DFT results

* SiH3N(CH3)2 adsorbed on Ru/Si-terminated CsCl-type RuSi(110) precovered with 14.4 Si per nm², 0.97 nm² cell: rev-vdW-DF2 Bader charge on the adsorbate (net) 0.04 e, ΔWF on adsorption -0.92 eV, highest harmonic vibrational frequency of the adsorbate 3007 cm⁻¹
* monoclinic HfO2(001) film with Ti3AlC(001) top and bottom electrodes, added Nb atom (bonded to 4 O at 1.92 to 2.69 Å and 1 Al at 2.65 Å; 2.2 Å into the monoclinic HfO2(001) from the electrode's outer plane) at Nb on Hf's site (2.2 Å into the monoclinic HfO2(001) from the electrode's outer plane) in a stack: LAK ΔSCF on r2SCAN geometries (remark: atoms' shifts narrowly missed their lab check; one small model of the interface; the stack's own moments are left out; a final state screened by an electron from the metal, up to 1 eV under the poorly screened one; the oxide's binding energies are probably too high) offset of the solid's Fermi-referenced Nb 3d binding energy from the vacuum-referenced Nb 3d ionization energy of gaseous NbF5 -13.07 eV
* trigonal Pt2Al3 (P-3m1), free-standing [2-1-10] nanowire (d = 0.49 nm), modeled as a periodic Al3Pt2 cell of 5 atoms: DFT-r2SCAN (remark: this method missed its lab check on elements' work functions; partly reconstructed from the ideal cut) Φ 4.07 eV
* a-In–Ga–Zn–O with cation ratio In:Ga:Zn = 3:1:1, O atom (bonded to 1 In and 2 Zn at 1.91 to 2.09 Å), quenched structure 8, no defects: r2SCAN with semicore states (remark: such values missed their lab check; a learned potential made the glass) C_Q (e²qQ/h) of ¹⁷O 4.86 MHz
* H–I bond scission of HI* to H* + I* over the Co/Si termination of CoSi2(110): rev-vdW-DF2 (remark: this method missed its lab check) intrinsic activation energy of the surface step, from the adsorbed reactant 0.11 eV, ETS relative to the gas-phase reactant -0.42 eV
* SiO2 on the polar faces of GaN, N atom (bonded to 1 Si at 1.88 Å and 3 Ga at 1.89 to 1.97 Å; bonded to the added Si; 1.6 Å into the GaN from the interface at the Ga face (0001) of GaN) at a Ga dangling bond (backed by three N) with Si in place of the Ga (charge 0; 0.6 Å into the GaN from the interface at the Ga face (0001) of GaN) in a stack: HSE06 ΔSCF (remark: atoms' shifts narrowly missed their lab check; one small model of the interface) N 1s core-level shift relative to the mean binding energy inside defect-free GaN -0.42 eV
* CuCl(110) slab, reaction Cu* + Cl* + CH3OH(g) → Cu(OCH3)* + HCl(g) at a top Cu atom (originally bonded to 3 Cl), lateral cell area of 1.60 nm²: ωB97M-V//r2SCAN+rVV10 (remark: not checked against measurements; the whole slab distorted, so it may not be the real surface) ΔE_uptake of the ligand 1.04 eV
* elementary step *SiH3I → *SiH2I + *H on the Ni/Si-terminated (010) facet of NiSi in the cell setting with b < a < c: harmonic transition-state theory on rev-vdW-DF2 (remark: this method missed its lab check on barriers; it probably has a faster way to split) log10 k_fwd (s⁻¹) at 200 °C 12.8, log10 k_fwd (s⁻¹) at 300 °C 12.9, log10 k_fwd (s⁻¹) at 400 °C 12.9, log10 of the reverse reaction rate per site in s⁻¹ at unit coverages and 300 °C 8.4, log10 of the reaction probability per gas-surface collision at 300 °C 0.0
* cubic carbon (Fd-3m), Mo_C defect, charge 0, spin 1, about Td symmetry, nucleus: C with 4 C at 1.53 to 1.55 Å, 4.38 Å from the atom with the most spin, mean of 12 alike: r2SCAN on HSE06 geometries Voronoi spin population of the atom 0.000 electrons
* cubic gallium phosphide, Te_P-H_i, charge +1, spin 1/2, about Cs symmetry, nucleus: P with 4 Ga at 2.36 to 2.37 Å, 2.36 Å from the atom with the most spin, mean of 2 alike: DD-PBE0 on HSE06 geometries (remark: this charge is never the stable one; the isotropic part lacks core polarization) isotropic ³¹P hyperfine coupling constant 62.1 MHz, axial hyperfine parameter b of phosphorus-31 (with A∥ = a + 2b) 11.3 MHz
* tetragonal tungsten disilicide (I4/mmm), migration of the F interstitial, transport along [001], the axis of lowest mobility: RPBE + harmonic transition-state theory on rescaled r2SCAN geometries and vibrations (remark: not checked against measurements; most of the impurity would be trapped at vacancies, so a measured diffusivity would be lower) common logarithm of the diffusion constant in m² s⁻¹ at 100 °C -12.4, common logarithm of the diffusion constant in m² s⁻¹ at 400 °C -9.8, common logarithm of the diffusion constant in m² s⁻¹ at 800 °C -8.7, apparent activation energy of the diffusion coefficient at 400 °C 0.42 eV, log₁₀[D₀/(m² s⁻¹)] at 400 °C -6.7
* hexagonal niobium disilicide (P6_222), Rh dissolved, chemical potentials bounded by the elemental phases or spontaneous vacancy formation, competing compounds not considered: DFT-r2SCAN (remark: not checked against measurements) equilibrium interstitial diffusion activation energy Q in the Nb-rich limit, measured from its lowest-energy site 3.29 eV, equilibrium interstitial diffusion activation energy Q in the Si-rich limit, measured from its lowest-energy site 4.17 eV
* interstitial H near the interface of nitrided SiO2 on Si0.75Ge0.25(110) strained to Si, 9.5 Å into the Si0.75Ge0.25 from interface 1, bonded to 2 Si at charge +1, bonded to 1 Si at charge -1, Fermi level at the VBM of Si0.75Ge0.25, against H2 molecules: DFT-HSE06 (remark: one site in one model; not checked against measurements) E_f (q = +1) 1.05 eV, E_f (q = 0) 1.77 eV, E_f (q = -1) 2.05 eV
* free-standing (011) slab of polar orthorhombic (Pca21) ZrO2 with 8 cation layers, polar axis ∥ c, H2O adsorbed on both sides (3 per side per 38 Å² cell), the positive side losing 1 H⁺ per cell to the negative side: PBEsol on r2SCAN+rVV10 geometries (remark: not checked against measurements; the bare film is only metastable) reaction energy per cell of the bare film taking up H2O (negative when exothermic) -8.588 eV
* (0001)-oriented wurtzite AlN between shorted (111)-oriented aluminum electrodes, 8 cation planes thick, fcc Al strained to fit the film, abrupt single-domain model, polarized from bottom to top, with one N vacancy in the layer of cation plane 5 from the bottom, one per 58 Å², neutral cell: r2SCAN+rVV10 (remark: not checked against measurements; an electrode reconstructed) distance from the removed atom's site to the nearest aluminum after ionic relaxation 1.93 angstrom
* rhombohedral LaAlO3 (R-3c), interstitial Mo, with the pure elements as reservoirs: DFT-HSE06 (remark: a lower state may be missing; a hybrid suits this metal reservoir poorly; not checked against measurements) E_form (EF at midgap) 8.34 eV, preferred defect charge q with the electron chemical potential at mid-gap 2 e, formation energy in the +2 charge state with the Fermi level at the valence band maximum 2.86 eV, formation energy in the +1 charge state with the Fermi level at the valence band maximum 5.96 eV, formation energy in the 0 charge state with the Fermi level at the valence band maximum 9.74 eV, formation energy in the -1 charge state with the Fermi level at the valence band maximum 14.45 eV
* amorphous In-Zn mixed oxide with a molar In-to-Zn ratio of 2:1, O atom (bonded to 4 In; 3.82 Å from the defect) at an O vacancy (charge +2; the missing O was bonded to 3 In; nearest metals In at 2.3 Å, In at 2.3 Å, In at 2.4 Å, Zn at 3.1 Å and In at 3.6 Å): DFT-r2SCAN (remark: such values missed their lab check; a learned potential made the glass) C_Q (e²qQ/h) of ¹⁷O 0.50 MHz, quadrupole asymmetry parameter η 0.85
* first transition state in the aqueous oxidation of the Si-H bond of Si(SiH3)F2-H (a cluster model of silicon) by H2O2 with HF, 3 further explicit waters, etchant at 1 mol/L, its parts already together, multistep oxidation; at this point: Si-O forms and H transfer: B3LYP-D4/C-PCM silicon–hydrogen separation along the bond to the leaving group 1.483 angstrom, imag. freq. (abs. value) 388 cm⁻¹, interatomic distance r(Si-O) for the developing bond 1.934 angstrom, angle between the forming bond and the leaving-group bond 81 deg
* HfZrO4 (Pc), Si on Hf's site next to Si on Hf's site, polar orthorhombic phase, Hf and Zr in alternate (001) planes, charge +1, spin 1/2, about C1 symmetry, nucleus: Zr with 7 O at 2.05 to 2.66 Å, 2.66 Å from the atom with the most spin: r2SCAN on HSE06 geometries (remark: a lower, rearranged state exists; the isotropic part is numerically unsure by about 3 MHz; the isotropic part lacks core polarization; in a test radical the isotropic part was over 25% off the all-electron value) ⁹¹Zr isotropic hyperfine coupling constant 2.73 MHz
* anatase TiO2 with 2 Ga for Ti and 1 O vacancy in 24 formula units, lowest arrangement found, stress-free, space group P2/m, the ideal anatase cell's axes a ≤ b: DFT-PBEsol (remark: the same calculation in r2SCAN+rVV10 missed its lab check; its symmetry isn't settled) frequency of the soft mode polarized along a 241 cm⁻¹, soft-mode frequency along the b axis 221 cm⁻¹, ω_soft (E ∥ c) 283 cm⁻¹, soft-mode fraction of the ionic dielectric tensor component ε_ion,aa 0.45, ratio of the soft-mode dielectric strength to the ionic permittivity along b 0.43, ratio of the soft-mode dielectric strength to the ionic permittivity along c 0.15
* θ-Al2O3 (C2/m), Ga on Al's site next to N on O's site, in its lowest form at each charge: DD-r2SCAN (remark: its two charges lie on unlike sites or axes; not checked against measurements) acceptor ionization energy (0/-1) 3.92 eV, pressure coefficient of ε(0/-1) − EV 7 meV/GPa, d[EC − ε(0/-1)]/dP 38 meV/GPa
* cubic ordered ZnSe0.25S0.75 (P-43m), Ag_i defect, chemically ordered alloy: DD-RSH-CAM (remark: a lower state may be missing; less sure for a partly filled d or f shell; this method missed its lab check) trap level Et − Ev (+1/-1) 3.52 eV, trap depth Ec − Et (+1/-1) 0.19 eV
* the gas-phase dissociation LaCl3(py) → LaCl3 + pyridine, py: pyridine: B2GP-PLYP-D3(BJ)//ωB97X-D3(BJ) (remark: not checked against measurements) bond dissociation energy (BDE) at 0 K 1.52 eV
* Si replacing Ga near the interface of an amorphous Al2O3 layer on amorphous InGaZnO4, site in the amorphous InGaZnO4 film, 0.3 Å off interface 2, CN = 5 (O): DFT-HSE06 (remark: one site in one model; involves a charge at which the stack's own anions bond to each other; not converged with the cell's size; an unsure charge correction; this method missed its lab check) effective U for charge state +2 -0.51 eV